First-principles data

DFT-r2SCAN run on cubic PbHfO3 (Pm-3m) (remark: doubtful) finished: hole effective mass (harmonic mean over directions) = 0.497 m_0
DFT-r2SCAN run on WSSe, nanosheet finished: hole effective mass (harmonic mean over directions) = 0.405 m_0
DFT (LDA) run on InGa₃Se₃S (P3m1) finished: hole effective mass (harmonic mean over directions) = 0.191 m_0
DFT (LDA) run on ordered SnS₁.₂₅Se₀.₇₅ (Cm) (remark: doubtful) finished: hole effective mass (harmonic mean over directions) = 0.649 m_0
DFT-PBE run on Ga2Al3As5 (I-4m2), +0.8% biaxial strain in the (001) plane finished: hole effective mass (harmonic mean over directions) = 0.166 m_0, E(ε) − E(0) = 0.934 meV atom⁻¹, mean in-plane stress (negative in compression) = 0.830 GPa
DFT (LDA) run on Zr₃SiO₈ (P4/mmm), lattice parameters set to Zr₃TiO₈ values (remark: doubtful) finished: hole effective mass (harmonic mean over directions) = 1.072 m_0
DFT-PBEsol run on Al4HfTiO10 (Amm2) finished: hole effective mass (harmonic mean over directions) = 1.036 m_0
PW91 run on ordered Ga₀.₅Al₀.₅N (R3m), biaxially strained by +3% in the (0001) plane finished: hole effective mass (harmonic mean over directions) = 0.547 m_0, E(ε) − E(0) = 26.02 meV atom⁻¹, mean in-plane stress (negative in compression) = 12.00 GPa
DFT-PBE run on BeHfP2 (R3m), at 1 GPa finished: hole effective mass (harmonic mean over directions) = 0.609 m_0
DFT-r2SCAN run on ordered CdTe₀.₇₅Se₀.₂₅ (P-43m) finished: hole effective mass (harmonic mean over directions) = 0.206 m_0
DFT-PBE run on Cd6ZnS7 (I-4m2), -1% biaxial strain in the (110) plane finished: hole effective mass (harmonic mean over directions) = 0.334 m_0
DFT-PBEsol run on Ga2AlNP2 (Imm2) finished: hole effective mass (harmonic mean over directions) = 0.212 m_0
DFT-PBEsol run on Pb₃ZrTi₂O₉ (P4mm) finished: hole effective mass (harmonic mean over directions) = 0.499 m_0
DFT-PBEsol run on In₂Ga₃AlN₆ (Cm) finished: hole effective mass (harmonic mean over directions) = 0.349 m_0
vdW-DF-cx run on MgZnSn₂O₆ (R3) finished: hole effective mass (harmonic mean over directions) = 2.288 m_0
DFT (LDA) run on In3GaO6 (R3), +1.5% shear strain between [11-20] and [0001] (remark: doubtful) finished: hole effective mass (harmonic mean over directions) = 1.602 m_0
MS2 run on Ge₂COS (Cc), +1.5% biaxial strain in (001), no Poisson relaxation finished: hole effective mass (harmonic mean over directions) = 1.538 m_0
DFT (LDA) run on Cd₃Mg₄O₇ (Imm2), ε_[010] = +1%, uniaxial finished: hole effective mass (harmonic mean over directions) = 1.334 m_0, E(ε) − E(0) = 0.380 meV atom⁻¹, stress along the uniaxial loading direction (positive for tension) = 0.899 GPa
WC run on Ba₃ZrTi₂O₉ (Amm2), biaxially strained by +1% in the (100) plane (remark: doubtful) finished: hole effective mass (harmonic mean over directions) = 1.429 m_0
DFT (LDA) run on orthorhombic MgSiN₂, applied [010]–[001] shear of +6.75% finished: hole effective mass (harmonic mean over directions) = 1.361 m_0, E(ε) − E(0) = 18.57 meV atom⁻¹, tangential stress = 8.417 GPa
DFT (LDA) run on cerussite (PbCO₃) (remark: doubtful) finished: hole effective mass (harmonic mean over directions) = 1.696 m_0
GFN1-xTB (tight binding) run on AlB5N3P3 (Cm), -1.6% biaxial strain in the (001) plane (remark: doubtful) finished: hole effective mass (harmonic mean over directions) = 0.502 m_0
DFT-PBEsol run on Pb₂HfTiO₆ (P4mm) finished: hole effective mass (harmonic mean over directions) = 0.519 m_0, total energy with respect to the Pmm2 structure = -7.76 meV atom⁻¹
DFT-PBEsol run on SrAl2ZrO6 (R32), at 16 GPa (remark: doubtful) finished: hole effective mass (harmonic mean over directions) = 1.044 m_0
r²SCAN+D3(BJ) run on HfSSe (C2/m) finished: hole effective mass (harmonic mean over directions) = 0.283 m_0
DFT-PBEsol run on La2PbHfO6 (R-3) finished: hole effective mass (harmonic mean over directions) = 0.941 m_0
DFT-PBEsol run on K2NiF6 (Fm-3m), on the lattice of Rb2NiF6 (remark: doubtful) finished: hole effective mass (harmonic mean over directions) = 8.236 m_0
DFT-PBEsol run on TiSi₂O₆ (C222) finished: hole effective mass (harmonic mean over directions) = 2.126 m_0
DFT-PBEsol run on Cd5S4Se (R3m), +1.6% biaxial strain in the (10-10) plane, other dimensions held (remark: doubtful: the differences between the cells may be largely numerical noise or rounding) finished: hole effective mass (harmonic mean over directions) = 0.282 m_0
DFT-PBEsol run on Sc₂ReO₅ (P4/n) finished: hole effective mass (harmonic mean over directions) = 1.683 m_0
DFT (LDA) run on CaF₂ (Pnma) finished: hole effective mass (harmonic mean over directions) = 2.216 m_0
DFT-PBEsol run on Y₃CdAlS₇ (P6₃) (remark: doubtful) finished: hole effective mass (harmonic mean over directions) = 0.873 m_0